Calculations on Ba2PoF8 in Imm2, No. 44 with r2SCAN shifted to the HSE06 gap yield a lowest photon energy with direct absorption coefficient α_dir ≥ 1 μm⁻¹ of 6.61 eV, a calculated E_onset − E_g of 0.23 eV, a lowest photon energy with direct absorption coefficient α_dir ≥ 10 μm⁻¹ of 6.63 eV, a direct absorption coefficient at 589 nm of 0.00 per μm and a η_max of an ideal 0.5 μm thick solar cell (direct transitions only) of 0.0 %.

With r2SCAN shifted to the HSE06 gap, we obtain for copper sulphate in Pnma, No. 62 a lowest photon energy with direct absorption coefficient α_dir ≥ 1 μm⁻¹ of 3.94 eV, a calculated E_onset − E_g of 0.12 eV, a lowest photon energy with direct absorption coefficient α_dir ≥ 10 μm⁻¹ of 3.99 eV, a direct absorption coefficient at 589 nm of 0.00 per μm and a η_max of an ideal 0.5 μm thick solar cell (direct transitions only) of 0.0 %.